{"compound": "Sb3As5Te6", "space_group": "Pm", "method": "r²SCAN", "avg. distance from Sb to its 3 NNs [angstrom]": 2.837}